Within r2SCAN+U, Cu$_{6}$HfO$_{8}$ (No. 225) is found to have a calculated smallest direct gap of 1.27 eV.
Within r2SCAN meta-GGA, Ba$_{3}$CaGeN$_{4}$ (No. 14) is found to have a calculated smallest direct gap of 1.88 eV.
Within r2SCAN meta-GGA, Ge3Si (P-4m2) is found to have a calculated smallest direct gap of 0.87 eV.
Within r2SCAN+U, YCoMnF$_{7}$ (No. 19) is found to have a calculated smallest direct gap of 3.73 eV.
Within r2SCAN+U, NiFe$_{2}$TaO$_{6}$ (No. 1) is found to have a calculated smallest direct gap of 1.32 eV.
Al2SnO5 (C2/c) was studied in r2SCAN+rVV10, where its calculated smallest direct gap equals 3.85 eV.
Within HSE06 hybrid DFT, BaBiPdNbO$_{6}$ (No. 146) is found to have a calculated smallest direct gap of 3.01 eV, a volumetric mass density of 7.39 g/cm^3 and a decomposition energy (negative if stable) of 161 meV/atom.
Within HSE06 hybrid DFT, MoO2 (P63/mmc) is found to have a calculated smallest direct gap of 2.25 eV and a calculated electronic band gap E$_{g}$ with SOC included of 1.18 eV.
Bi$_{2}$Ni$_{2}$S$_{5}$ (No. 12) was studied in r2SCAN+rVV10, where its calculated smallest direct gap equals 0.68 eV.
Within HSE06 hybrid DFT, K3Cu2Cl9 (C2/c) is found to have a calculated smallest direct gap of 1.70 eV.
tungsten dinitride (No. 187) was studied in HSE06 hybrid DFT, where its calculated smallest direct gap equals 1.99 eV.
Within r2SCAN+rVV10, Sc$_{2}$GeSe$_{5}$ (No. 25) is found to have a calculated smallest direct gap of 0.52 eV.
Within r2SCAN+U, GaTiIrO$_{5}$ (No. 9) is found to have a calculated smallest direct gap of 1.65 eV.
K$_{3}$Ag$_{3}$P$_{2}$ (No. 166) was studied in HSE06 hybrid DFT, where its calculated smallest direct gap equals 1.73 eV and its calculated electronic band gap E$_{g}$ with SOC included equals 1.70 eV.
Sr$_{3}$Al$_{3}$N$_{5}$ (No. 2) was studied in HSE06 hybrid DFT, where its calculated smallest direct gap equals 3.58 eV, its volumetric mass density equals 4.29 g/cm^3 and its decomposition energy (negative if stable) equals -3 meV/atom.
BaCrS2 (P4/nmm) was studied in HSE06 hybrid DFT, where its calculated smallest direct gap equals 1.14 eV.